First-principles data

When polar orthorhombic (Pca21) HfO2 with Lu on 3.12% of the cation sites and Nb on 3.12% of the cation sites (stress-free, one quasi-random Hf30LuNbO64 cell, uniform polarization reversal through the tetragonal structure) is calculated with r2SCAN+rVV10, the mean distance moved by the anions relative to the cations is 0.572 Å and the path-averaged dynamical charge of the anion is -1.95 e.
We ran r2SCAN+rVV10 on Sc/Nb co-substituted Pca2₁ HfO2 (Sc on 12.5% of cation sites, Nb on 12.5% of cation sites) (stress-free cell, one SQS of composition Hf24Sc4Nb4O64, uniform +P to -P reversal, polar ↔ spacer layers) and found that its mean distance moved by the anions relative to the cations is 0.573 Å and its path-averaged dynamical charge of the anion is -1.96 e.